DFT results

According to r²SCAN ΔSCF on r²SCAN+rVV10 geometries, a surface W atom (bonded to 10 W, and to Co of the adsorbate; level with the adsorbate-free surface's top heavy atom; one of 4 alike) beside the adsorbed product of the step CoCp2 → Co(C5H5)* + C5H5* on bare W(110) slab (0.88 nm⁻² coverage) (remark: its lab check passed, but had no case like this; the product may have lower forms) has a W 4f7/2 binding energy (referenced to the Fermi level, calibrated to one measured line) of 31.23 eV, a ΔBE(W 4f7/2) vs. the substrate peak of -0.16 eV, a W 4f7/2 core-level shift excluding final-state screening, relative to the same line of the substrate of -0.10 eV and a relaxation contribution to the W 4f7/2 chemical shift with respect to the substrate peak of -0.06 eV.